Calculated properties

[r²SCAN] zircon (ZrSiO4), interstitial molybdenum: nearest-neighbour Mo–O distance, charge state +6 = 1.73 Å, nearest-neighbour Mo–O distance, charge state +5 = 1.74 Å, nearest-neighbour Mo–O distance, charge state +3 = 2.03 Å, nearest-neighbour Mo–O distance, charge state +2 = 2.08 Å, nearest-neighbour Mo–O distance, charge state +1 = 2.15 Å, nearest-neighbour Mo–O distance, charge state 0 = 2.16 Å